Calculated properties

[r²SCAN+rVV10] bare W(110), reaction MoO2Cl2 → MoO2Cl* + Cl* at a full inhibitor layer of acetic acid (bound by AcOH → C2H3O2* + ½ H2; 7.4 per nm²), less one molecule per cell,, 1.48 nm² cell (remark: an unconfirmed saddle; the inhibitors move aside, over an unknown barrier): length of the reacting Mo–Cl bond in the transition-state structure = 2.97 angstrom, length of the reacting Cl–W bond in the transition-state structure = 2.40 angstrom
[r²SCAN+rVV10] clean (110) facet of Mo, reaction MoCl5 → MoCl4* + Cl* at a full inhibitor layer of trimethylamine (bound by NMe3 → C3H8N* + ½ H2; 3.3 per nm²), 1.54 nm² supercell (remark: the inhibitors move aside, over an unknown barrier): shorter reacting Mo-Cl distance at the transition state = 2.57 angstrom, longer of the two reacting Mo-Cl distances at the TS = 2.75 angstrom